* breakdown of Rh(CH<sub>2</sub>CHCH<sub>2</sub>)(CO)<sub>2</sub>* into Rh(CH<sub>2</sub>CHCH<sub>2</sub>)(CO)* and CO* on an Rh(111) surface carrying a preadsorbed H layer of 9.9 atoms per nm², surface cell area 1.01 nm²: harmonic transition-state theory on r²SCAN+rVV10//rev-vdW-DF2 (remark: the same calculation in rev-vdW-DF2 missed its lab check on clean surfaces' barriers; the slab's lower magnetic state isn't used; may be too fast, as any rise to the separated fragments isn't counted) log10 of the forward rate constant in s⁻¹ (200 °C) 10.8, log10 of the forward rate constant in s⁻¹ (300 °C) 11.1, log10 of the forward rate constant in s⁻¹ (400 °C) 11.3, log10 of the reaction probability per collision from the gas (300 °C, if the layer doesn't block it) 0.0
* reduced-density amorphous InGaZnO<sub>4</sub> (ρ = 5.53 g cm⁻³), Ga atom (bonded to 4 O; 3.69 Å from the defect) at an O vacancy (charge 0; the missing O was bonded to 2 In and 2 Ga; nearest metals Ga at 1.8 Å, In at 1.9 Å, Ga at 2.4 Å, In at 2.6 Å and Ga at 3.4 Å): r²SCAN (remark: such values missed their lab check; a learned potential made the glass) quadrupole coupling C_Q of ⁷¹Ga 20.3 MHz, field-gradient asymmetry η 0.87